DFT results

[SevenNet-l3i5+D3(BJ) (machine-learned potential)] ScIn2AlO6 (R3), R3 order with 58% unlike pairs: energy relative to the R3 order with 42% unlike pairs = 4.775 meV/atom